DFT results

| Formula | Space group | Functional | Spectral width of the indefinite-permittivity range [eV] | Mean imaginary part of the interband dielectric function from 800 to 2500 nm |
|---|---|---|---|---|
| Au1 Pd2 Sn2 | No. 164 | DFT (r2SCAN) | 0.00 | 41 |